Simulation summary

Compound; Case; Theory; Remark; Electron-impact ionization rate coefficient (Maxwellian electrons, kT = 2 eV) [m³/s]; Electron-impact ionization rate coefficient (Maxwellian electrons, kT = 3 eV) [m³/s]; Electron-impact ionization rate coefficient (Maxwellian electrons, kT = 5 eV) [m³/s]; Electron-impact ionization rate coefficient (Maxwellian electrons, kT = 10 eV) [m³/s]
gaseous SiMe2(NiPr2); name: (diisopropylamido)dimethylsilicon; binary-encounter-Bethe (BEB) theory on Hartree-Fock orbitals with an ωB97M-V threshold; not checked against measurements; 1.3e-15; 6.8e-15; 3.7e-14; 1.9e-13